Formula	Space group	Case	Theory	Remark	Result
α-Al₂O₃	-	O-site S (S_O), charge +4, S relaxed off the site, like an interstitial beside a vacancy, no free-carrier scattering, averaged over directions	HSE06 (partly with r2SCAN force constants) + T-matrix and Boltzmann transport	the same calculation in r2SCAN missed its lab check on dopants that give free carriers; the defect's scattering is probably a little low	lattice thermal conductivity κ_L (300 K, 1e17 defects/cm³) 37.3 W/mK; κ_L at 300 K with 1 × 10¹⁸ defects/cm³ 37.0 W/mK; lattice heat conductivity for 1 × 10¹⁹ defects per cubic centimeter at 300 K 34.5 W/mK; lattice contribution to the thermal conductivity at 300 K with 1 × 10²⁰ defects per cm³ 23.1 W/mK; κ_lat(300 K) at a defect concentration of 1×10²¹ cm⁻³ 9.63 W/mK
rutile SnO₂	-	O-site S (S_O), neutral, 1e20 defects/cm³, averaged over directions	HSE06 (partly with r2SCAN force constants) + T-matrix and Boltzmann transport	the same calculation in r2SCAN missed its lab check	phonon thermal conductivity k_ph at 300 K for a Casimir length of 20 nm 10.6 W/mK; phonon thermal conductivity k_ph at 300 K for a Casimir length of 100 nm 18.7 W/mK; phonon thermal conductivity k_ph at 300 K for a Casimir length of 1000 nm 28.6 W/mK
ZnInGaO₄	R3m, no. 160	In-site Mg (Mg_In), ordered model, charge -1, no free-carrier scattering, 1e20 defects/cm³	HSE06 (partly with r2SCAN force constants) + T-matrix and Boltzmann transport	the same calculation in r2SCAN missed its lab check on dopants that give free carriers; the defect's scattering is probably a little low; the real, disordered material conducts heat much less well	lattice contribution to the thermal conductivity in the c direction at 300 K 16.9 W/mK
w-AlN	-	Al-site Ni (Ni_Al), charge -2, 1 unpaired electron, no free-carrier scattering, 1e20 defects/cm³, averaged over directions	r2SCAN + T-matrix and Boltzmann transport	this method missed its lab check on dopants that give free carriers; the defect's scattering is probably a little low; leaves out scattering by the defect's spin or reorientation	lattice thermal conductivity κ_L at 300 K including only the force-constant perturbation of the defect 161 W/mK
4H-SiC	P6₃mc, no. 186	C-site Cr (Cr_C), 4H polytype, quasi-cubic (k) C site, neutral, 2 unpaired electrons, Cr relaxed off the site, like an interstitial beside a vacancy, 1e20 defects/cm³	PBEsol (partly with r2SCAN force constants) + T-matrix and Boltzmann transport	the same calculation in r2SCAN missed its lab check; leaves out scattering by the defect's spin or reorientation; from a small supercell, whose images affect the defect strongly	in-plane (⊥ c) lattice thermal conductivity at 300 K 153 W/mK; lattice contribution to the thermal conductivity in the c direction at 300 K 140 W/mK
zincblende InP	F4̄3m, no. 216	C interstitial (Cᵢ), neutral, 2 unpaired electrons, 1e20 defects/cm³	PBEsol (partly with r2SCAN force constants) + T-matrix and Boltzmann transport	the same calculation in r2SCAN missed its lab check; leaves out scattering by the defect's spin or reorientation	phonon thermal conductivity k_ph at 300 K for a Casimir length of 20 nm 3.52 W/mK; phonon thermal conductivity k_ph at 300 K for a Casimir length of 100 nm 7.00 W/mK; phonon thermal conductivity k_ph at 300 K for a Casimir length of 1000 nm 11.9 W/mK
diamond (C)	-	substitutional Ca dopant (Ca_C), neutral	r2SCAN + T-matrix and Boltzmann transport	this method missed its lab check; rough, as it's largely extrapolated to long waves; rough, as its electronic state depends on the k-points; sensitive to a small gap between the defect's levels	κ_lat(300 K) at a defect concentration of 1×10²¹ cm⁻³ 157 W/mK
wurtzite ZnO	P63mc	Ce on Zn's site, charge +2, no free-carrier scattering, 1e20 defects/cm³, averaged over directions	r2SCAN + T-matrix and Boltzmann transport	this method missed its lab check on dopants that give free carriers; the defect's scattering is probably a little low	phonon thermal conductivity k_ph at 300 K for a Casimir length of 20 nm 8.21 W/mK; phonon thermal conductivity k_ph at 300 K for a Casimir length of 100 nm 13.0 W/mK; phonon thermal conductivity k_ph at 300 K for a Casimir length of 1000 nm 17.3 W/mK
MgO	Fm3̄m, no. 225	Mg-site Hf (Hf_Mg), charge +1, 1 unpaired electron, no free-carrier scattering, 1e20 defects/cm³	PBEsol (partly with r2SCAN force constants) + T-matrix and Boltzmann transport	the same calculation in r2SCAN missed its lab check on dopants that give free carriers; the defect's scattering is probably a little low; leaves out scattering by the defect's spin or reorientation; the force constants are rough; sensitive to a small gap between the defect's levels	lattice thermal conductivity κ_L at 300 K including only the force-constant perturbation of the defect 36.0 W/mK
beta-Si₃N₄	P6₃/m, no. 176	N-site C (C_N), 2c (on the threefold axis) N site, charge +1, C relaxed off the site, no free-carrier scattering, 1e20 defects/cm³	PBEsol (partly with r2SCAN force constants) + T-matrix and Boltzmann transport	the same calculation in r2SCAN missed its lab check on dopants that give free carriers; the defect's scattering is probably a little low; this method makes the pure crystal's conductivity far too high	in-plane (⊥ c) lattice thermal conductivity at 300 K 84.2 W/mK; lattice contribution to the thermal conductivity in the c direction at 300 K 168 W/mK
AlSb	F-43m	Co on Al's site, charge -1, 3 unpaired electrons, no free-carrier scattering, 1e20 defects/cm³	PBEsol (partly with r2SCAN force constants) + T-matrix and Boltzmann transport	the same calculation in r2SCAN missed its lab check on dopants that give free carriers; the defect's scattering is probably a little low; leaves out scattering by the defect's spin or reorientation	phonon thermal conductivity k_ph at 300 K for a Casimir length of 20 nm 4.47 W/mK; phonon thermal conductivity k_ph at 300 K for a Casimir length of 100 nm 10.2 W/mK; phonon thermal conductivity k_ph at 300 K for a Casimir length of 1000 nm 20.6 W/mK
alpha-Ga₂O₃	R3̄c, no. 167	Ga-site La (La_Ga), neutral, La relaxed off the site, 1e20 defects/cm³, averaged over directions	PBEsol (partly with r2SCAN force constants) + T-matrix and Boltzmann transport	the same calculation in r2SCAN missed its lab check; the change in the bonds probably reaches beyond the atoms calculated	LTC at 300 K with the defect modelled solely by its mass difference ΔM 14.2 W/mK; lattice thermal conductivity κ_L at 300 K including only the force-constant perturbation of the defect 13.5 W/mK
wurtzite GaN	P63mc	interstitial Zn, neutral, averaged over directions	r2SCAN + T-matrix and Boltzmann transport	this method missed its lab check	lattice thermal conductivity κ_L (300 K, 1e17 defects/cm³) 240 W/mK; κ_L at 300 K with 1 × 10¹⁸ defects/cm³ 234 W/mK; lattice heat conductivity for 1 × 10¹⁹ defects per cubic centimeter at 300 K 194 W/mK; lattice contribution to the thermal conductivity at 300 K with 1 × 10²⁰ defects per cm³ 99.8 W/mK; κ_lat(300 K) at a defect concentration of 1×10²¹ cm⁻³ 37.4 W/mK
bixbyite In2O3	Ia-3	Zn on In's site, C2-symmetric In site, charge +3, 2 unpaired electrons, no free-carrier scattering, 1e20 defects/cm³	HSE06 (partly with r2SCAN force constants) + T-matrix and Boltzmann transport	the same calculation in r2SCAN missed its lab check on dopants that give free carriers; leaves out scattering by the defect's spin or reorientation; rough, as an atom is too loosely held to be harmonic	LTC at 300 K with the defect modelled solely by its mass difference ΔM 12.5 W/mK
diamond cubic Si	Fd-3m	Sr on Si's site, charge +1, 1 unpaired electron, Sr relaxed off the site, no free-carrier scattering	PBEsol (partly with r2SCAN force constants) + T-matrix and Boltzmann transport	the same calculation in r2SCAN missed its lab check on dopants that give free carriers; leaves out scattering by the defect's spin or reorientation; rough, as its spin state depends on the k-points; rough, as an atom is too loosely held to be harmonic; rough, as it relaxed to another structure than r2SCAN's; that move may be an artifact of one k-point; sensitive to a small gap between the defect's levels	lattice thermal conductivity κ_L (300 K, 1e17 defects/cm³) 126 W/mK; κ_L at 300 K with 1 × 10¹⁸ defects/cm³ 112 W/mK; lattice heat conductivity for 1 × 10¹⁹ defects per cubic centimeter at 300 K 75.1 W/mK; lattice contribution to the thermal conductivity at 300 K with 1 × 10²⁰ defects per cm³ 27.4 W/mK
c-BN	-	Fe interstitial (Feᵢ), charge +1, 1 unpaired electron, no free-carrier scattering	HSE06 (partly with r2SCAN force constants) + T-matrix and Boltzmann transport	the same calculation in r2SCAN missed its lab check on dopants that give free carriers; the defect's scattering is probably a little low; leaves out scattering by the defect's spin or reorientation; rough, as it's largely extrapolated to long waves; from a small supercell, whose images affect the defect strongly; rough, as a distortion around the defect is nearly unstable	κ_lat(300 K) at a defect concentration of 1×10²¹ cm⁻³ 50.4 W/mK
wurtzite BeO	P63mc	interstitial N, charge -1, no free-carrier scattering, 1e20 defects/cm³, averaged over directions	HSE06 (partly with r2SCAN force constants) + T-matrix and Boltzmann transport	the same calculation in r2SCAN missed its lab check on dopants that give free carriers; the defect's scattering is probably a little low	lattice thermal conductivity κ_L at 300 K with the defect modeled as a massless force-constant perturbation 168 W/mK
zinc-blende GaAs	F-43m	Sn on As's site, charge +1, 2 unpaired electrons, no free-carrier scattering, 1e20 defects/cm³	PBEsol (partly with r2SCAN force constants) + T-matrix and Boltzmann transport	the same calculation in r2SCAN missed its lab check on dopants that give free carriers; the defect's scattering is probably a little low; leaves out scattering by the defect's spin or reorientation; rough, as its electronic state depends on the k-points	phonon thermal conductivity k_ph at 300 K for a Casimir length of 20 nm 4.69 W/mK; phonon thermal conductivity k_ph at 300 K for a Casimir length of 100 nm 8.72 W/mK; phonon thermal conductivity k_ph at 300 K for a Casimir length of 1000 nm 14.8 W/mK
zincblende AlP	F4̄3m, no. 216	Al-site La (La_Al), neutral	r2SCAN + T-matrix and Boltzmann transport	this method missed its lab check	lattice thermal conductivity κ_L (300 K, 1e17 defects/cm³) 105 W/mK; κ_L at 300 K with 1 × 10¹⁸ defects/cm³ 101 W/mK; lattice heat conductivity for 1 × 10¹⁹ defects per cubic centimeter at 300 K 81.8 W/mK; lattice contribution to the thermal conductivity at 300 K with 1 × 10²⁰ defects per cm³ 37.7 W/mK; κ_lat(300 K) at a defect concentration of 1×10²¹ cm⁻³ 9.83 W/mK
zinc-blende GaSb	F-43m	Y on Ga's site, neutral, Y relaxed off the site, like an interstitial beside a vacancy, 1e20 defects/cm³	PBEsol (partly with r2SCAN force constants) + T-matrix and Boltzmann transport	the same calculation in r2SCAN missed its lab check; from a small supercell, whose images affect the defect strongly; the host's gap nearly or wholly closes in this functional	phonon thermal conductivity k_ph at 300 K for a Casimir length of 20 nm 2.34 W/mK; phonon thermal conductivity k_ph at 300 K for a Casimir length of 100 nm 3.56 W/mK; phonon thermal conductivity k_ph at 300 K for a Casimir length of 1000 nm 5.61 W/mK